DFT results

Calculations on CaAuGa (Pnma) (+5.4% shear strain between [001] and [100]) with HSE06 yield a density of states within about 0.4 eV of the Fermi level of 0.363 states/eV per atom. Calculations on CdMnSi (P4/nmm) with OFR2 yield a density of states within about 0.4 eV of the Fermi level of 0.478 states/eV per atom and a largest spin moment on one atom of 2.171 μB. Calculations on ZrTiV2Pd12 (I4/mmm) with r2SCAN-L yield a density of states within about 0.4 eV of the Fermi level of 0.557 states/eV per atom and a largest spin moment on one atom of 1.574 μB. With r2SCAN+rVV10, we obtain for VSn3S3Se5 (Pm) (remark: doubtful: the average over energy may be far from the value at the Fermi level itself, and can even change the other way) a density of states within about 0.4 eV of the Fermi level of 0.239 states/eV per atom. Calculations on HfTi2N3 (C2/m) (-0.5% biaxial strain in the (010) plane) with SCAN yield a density of states within about 0.4 eV of the Fermi level of 0.381 states/eV per atom. Calculations on RuCoPbO6 (P-31c) with r²SCAN yield a density of states within about 0.4 eV of the Fermi level of 0.380 states/eV per atom, a spin polarisation near the Fermi level of 57.59 %, a largest spin moment on one atom of 1.169 μB and an energy relative to the P312 order of -0.793 meV/atom. Calculations on CoAg7 (I4/mmm) with PBEsol yield a density of states within about 0.4 eV of the Fermi level of 0.655 states/eV per atom, a shear modulus (Hill average) of 40.39 GPa, a Young's modulus (Hill average) of 109.3 GPa, a largest spin moment on one atom of 1.742 μB, a Poisson's ratio (Hill average) of 0.354 and a longitudinal speed of sound in a polycrystal of 4.110 km/s. Calculations on MoTe2 (P21/m) with rev-vdW-DF2 yield a density of states within about 0.4 eV of the Fermi level of 0.382 states/eV per atom. With r2SCAN+rVV10, we obtain for Ge3Sn8C (P3m1) a density of states within about 0.4 eV of the Fermi level of 0.146 states/eV per atom. Calculations on MgHfPtZn (F-43m) with HSE06 yield a density of states within about 0.4 eV of the Fermi level of 0.317 states/eV per atom. With AM05, we obtain for LaIrRhPt3 (Imma) a density of states within about 0.4 eV of the Fermi level of 0.791 states/eV per atom. With r²SCAN, we obtain for InCr4NiSe8 (F-43m) (+2.25% uniaxial strain along [001]) (remark: doubtful: the run may have ended in a false, metastable or unconverged electronic or spin state) a density of states within about 0.4 eV of the Fermi level of 0.276 states/eV per atom and an energy relative to the unstrained cell of -0.450 meV/atom.